formula  symmetry  theory  result
Ce2NiS4  P21/m, monoclinic  r2SCAN meta-GGA  volume 20.7 Å³/atom
BiMo2S2  P21/m, monoclinic  r2SCAN meta-GGA  colour CIELAB (L*) 72; colour CIELAB (a*) -1; colour CIELAB (b*) -2; colour CIELAB (C*) 2
Cu2Pd3Ti4  C2/m, monoclinic  r2SCAN meta-GGA  formation energy -0.37 eV/atom
Co4(C2O4)(PO4)2·2H2O  P21/c, monoclinic  r2SCAN+U+rVV10  distance to the next valence band of its spin 0.00 eV
C4H10N16O8  P-1, triclinic  r2SCAN+rVV10 shifted to the HSE06 gap  onset of direct absorption at 1 per μm 3.31 eV; calculated onset above band gap 0.09 eV; onset of direct absorption at 10 per μm 4.47 eV; direct absorption at 589 nm 0.00 per μm; efficiency of an ideal solar cell 0.5 μm thick by direct absorption 1.3 %
Ba5N6Si2  C2/m, monoclinic  r2SCAN meta-GGA  distance to the next valence band 0.13 eV
AgCu2La  Cmcm, orthorhombic  r2SCAN meta-GGA  permittivity at 633 nm (ε1) -8.6; permittivity at 633 nm (ε2) 10
In4PtRuSr2  Amm2, orthorhombic  r2SCAN meta-GGA  electrons per atom (filled shells, Ru 4d) 7.7; band centre from the Fermi level (filled shells, Ru 4d) -1.44 eV; electrons per atom (filled shells, Pt 5d) 9.2; band centre from the Fermi level (filled shells, Pt 5d) -3.19 eV; electrons per atom (filled shells, In 5s) 1.3; band centre from the Fermi level (filled shells, In 5s) -5.59 eV
magnesium titanium trioxide  P-1, triclinic  r2SCAN meta-GGA  electron density of states mass 5.2 m_e; effective density of conduction states at 300 K 3e+20 per cm³; distance to the next conduction band 0.55 eV; hole mass 3.3 m_e; hole density of states mass 3.7 m_e; effective density of valence states at 300 K 1.8e+20 per cm³
F10K4Ni3  I4/mmm, tetragonal  r2SCAN+U  electron mass (in the ab plane) 2.8 m_e
AsBiTe4Tl2  P2/m, monoclinic  r2SCAN+rVV10 shifted to the HSE06 gap  refractive index at 589 nm (at 6° from c) 5.88; refractive index at 589 nm (nearly perpendicular to the bc plane) 6.35; refractive index at 589 nm (along b) 6.63
AuNaSnTe2  P2/c, monoclinic  r2SCAN+rVV10  colour CIELAB (L*) 70; colour CIELAB (a*) 0.00; colour CIELAB (b*) -4; colour CIELAB (C*) 5